First-principles data

formula, symmetry, method, result, lab value
NiSiF₆, P3̄1c, r2SCAN+U, largest local spin moment inside an integration sphere 1.78 Bohr magnetons, -
Al₂Nb₃TiC₂, P3m1, r²SCAN, average Bader volume of Ti 10.1 Å3; average Bader volume of Nb 14.6 Å3; average Bader volume of Al 19.0 Å3; average Bader volume of C 11.4 Å3, -
SnIn₄Ag₃Ba₂, P4̄m2, r²SCAN, maximum ρλ over the transport axes 36.1 ×10⁻¹⁶ Ω m², -
OsK₂Cs₃O₆, C2/m, r²SCAN, average spin moment per Os atom including induced moments 0.98 Bohr magnetons, -
ZnSO₄, I4̄, r2SCAN shifted to the HSE06 gap, long-wavelength refractive index 1.53; ε_inf 2.36; n(589 nm) 1.55; long-wavelength birefringence 0.009; birefringence at 589 nm 0.009; Abbe coefficient 74, ZnSO4 (Pnma): refractive index 1.658 (298 K)
Ir₅RuHf₆, P2/m, r²SCAN, N(EF) 0.51 per eV per atom, -
Ti2V(PO4)3, R-3c, r2SCAN+U, effective electron mass in the c direction 3.2 m_0, -
TiHfAs₂, R3m, r²SCAN, wavelength of the reflectance dip 570 nm; reflectance at the dip 44 %, -
PuAg₂BaCl₈, P1̄, r2SCAN+rVV10, energy above the ground-state hull 65 meV per atom; E_coh 3.71 eV atom⁻¹; mass density 4.42 g cm⁻³; ΔHf (incl. SOC) -1.822 eV atom⁻¹, -
LaSbTe, Pnma, r2SCAN+rVV10, average Bader volume of La 22.9 Å3; average Bader volume of Sb 32.0 Å3; average Bader volume of Te 39.4 Å3, -
Ca2Ir2Sb, C2/c, r²SCAN, CIE L* 71; a* coordinate in CIELAB color space 1; color parameter b* -2; CIELAB chroma C* 2, -
CuCo5S8, F-43m, r²SCAN, bare intraband plasma frequency ħω_p 1.77 eV; lowest-energy plasmon 22.13 eV; αs (opaque sample) 58 %; visible light transmittance of a 10 nm film 31 %; average imaginary part of the interband relative permittivity (800–2500 nm) 17, -
CoCuLa₂O₆, P2₁/c, r2SCAN+U shifted to the HSE06 gap, refractive index at 589 nm nearly normal to the ab plane 3.91; index of refraction along b at a wavelength of 589 nm 4.50; real part of the refractive index at 589 nm with the electric field 7° off the a axis 4.55, -
Ag₂LiIBr₆, P1, r2SCAN+rVV10, energy above the ground-state hull 66 meV per atom; E_coh 2.31 eV atom⁻¹; mass density 4.79 g cm⁻³; ΔHf (incl. SOC) -0.482 eV atom⁻¹, -
Mn₃Na₂Br₆Cl₂, R3̄m, r2SCAN+U+rVV10, average partial charge on sodium by Bader partitioning 0.88 e; average partial charge on manganese by Bader partitioning 1.40 e; average partial charge on bromine by Bader partitioning -0.74 e; average partial charge on chlorine by Bader partitioning -0.75 e, -
Pd₃Fe₂, Cmcm, r²SCAN, iron site moment 3.42 Bohr magnetons, -
Sn₄Ga₂In₃, C2/c, r²SCAN, average Bader volume of In 26.9 Å3; average Bader volume of Ga 21.1 Å3; average Bader volume of Sn 28.8 Å3, -
NdAgNa₂I₆, R3, r2SCAN+rVV10, density of states effective mass for electrons 4.4 m_0; CB effective density of states at room temperature 2.3e+20 cm^-3; energy of the next conduction band above the lowest one 0.16 eV; valence-band hole effective mass 1.4 m_0; valence-band density-of-states effective mass 3.0 m_0; 300 K effective density of valence-band states NV 1.3e+20 cm^-3, -
Ag₈Ca₃Sr, R3m, r²SCAN, N(EF) 0.52 per eV per atom, -
SnCo₄Sc₅, P4/mmm, r²SCAN, theoretical band gap 0.00 eV, -
Mg₂RbCl₅, Cmcm, r2SCAN+rVV10, electron effective mass along [100] 0.40 m_0; effective electron mass in the c direction 0.42 m_0; electron effective mass me* along the b direction 0.49 m_0, -
RbNiSe₂O₈, R3̄, r2SCAN+U, energy offset ΔE to the next same-spin valence band 0.15 eV, -
PdCu2Ag, P4/mmm, r²SCAN, N(EF) 0.26 per eV per atom, -
Al₂PtIr, Cmmm, r²SCAN, density of states at the Fermi energy including spin-orbit interaction 0.22 per eV per atom; atomization energy per atom with SOC 5.66 eV atom⁻¹, -
double perovskite OsCuSr₂O₆, -, r²SCAN, copper site moment -0.58 Bohr magnetons; osmium site moment 0.82 Bohr magnetons, -
NaCrSnS4, Pm, r²SCAN, absolute value of eQV_zz/h at the chromium nucleus 2.87 MHz; highest NQR transition frequency for Cr 1.55 MHz; principal component of the electric field gradient at the tin site 0.93 ×10²¹ V/m²; ηQ(Sn) 0.22, -
PuP2IO8, C2/m, r²SCAN, "hole mass along the a-axis 4.4 m_0; b-axis hole mass mh,b 9.8 m_0", -
Pt₉PdZr₂, P4/mmm, r²SCAN, volume-normalised absorption cross-section of a small spherical particle in water over 400–700 nm 11 μm²/μm³; volume-normalised absorption cross-section of a small spherical particle in water over 700–1350 nm 3.8 μm²/μm³, -
Zn₆Au₃Ca₂, P6̄2m, r²SCAN, "plasma frequency ωp 4.97 eV; vF,rms 7.35 ×10⁵ m/s; product of resistivity and mean free path 15.6 ×10⁻¹⁶ Ω m²; minimum plasma frequency 4.30 eV; plasma frequency along the direction where it is highest 6.10 eV; product of resistivity and electron mean free path along the most favourable axis 10.8 ×10⁻¹⁶ Ω m²", -
Rb₂AsCl₃F₂, P1̄, r2SCAN+SOC, spin-orbit-induced spin splitting in the valence band 0.00 meV; spin-splitting coefficient αVB 0.00 eV Å; conduction-band spin splitting 0.00 meV; conduction band spin splitting parameter αc 0.00 eV Å, -
BiPbBS₄, P2₁, r2SCAN shifted to the HSE06 gap+SOC, long-wavelength refractive index 2.88; ε_inf 8.30; n(589 nm) 3.31; long-wavelength birefringence 0.382; birefringence at 589 nm 0.648; photon energy hν at the 1 per micron onset of direct absorption 2.30 eV, -
BiCaO₂F, P2₁/m, r2SCAN shifted to the HSE06 gap, n at 589 nm along the indicatrix axis 56° from the crystallographic c axis 1.95; real part of the refractive index at 589 nm with the electric field 28° off the a axis 2.06; index of refraction along b at a wavelength of 589 nm 2.07, -